DFT results

rigid-ion Morse (force field) gives ordered Sn0.25Ge0.5Si0.25O2 [No. 143] (at 10 GPa) a volume of 17 Å^3/atom.
rev-vdW-DF2 predicts that SiCN2H5BrCl2 [No. 25] (at 0.5 GPa) has a hole effective mass mh* harmonically averaged over directions of 0.223 m₀.
PET-OMat-S (machine-learned potential) predicts that Cu3Zn2Al [No. 123] has a C44 of 86.78 GPa.
PBEsol gives IrPd2Au3 [No. 12] (-2.4% biaxial strain in the (100) plane, other dimensions held) an average distance from each atom to its closest neighbor of 2.728 Å, a distance from gold to the closest atom in its first coordination shell of 2.728 Å and a longest Au–neighbour distance in the first coordination sphere of 2.833 Å.
PBEsol gives AlB2N3 [No. 36] a bulk modulus B of 292 GPa.
PBE0@PBE predicts that ordered Cs0.5K0.5Cl [No. 166] has a calculated band-gap energy of 7.1 eV.
LDA gives RbAu5 [No. 191] (on the lattice of BaAu5) a density of electronic states g(E) within roughly 0.2 eV on either side of the Fermi level of 0.203 states/eV per atom.
PBEsol predicts that MgCrO4 [No. 63] (-1% uniaxial strain along [001]) has an effective mass of electrons of 2.71 m₀.
SevenNet-l3i5 (machine-learned potential) predicts that Cd3S2Se [P3m1] has a volume of 27 Å^3/atom.
HSE06@PBE predicts that an atomically thin sheet of BiSbTe3 has a calculated band-gap energy of 1.1 eV.
LDA gives Li7TaO6 [No. 146] (+1.5% uniaxial strain along [0001]) a unit cell dimension a of 5.412 Å, a unit-cell parameter c of 14.61 Å, a mass density of 4.376 g/cm3, an average distance from each atom to its closest neighbor of 1.886 Å, a distance from lithium to the closest atom in its first coordination shell of 1.826 Å and a longest Li–neighbour distance in the first coordination sphere of 2.050 Å.
PBEsol gives Co2NiSn2S2 [No. 12] (+2% uniaxial strain along [001]) a volume of 15 Å^3/atom.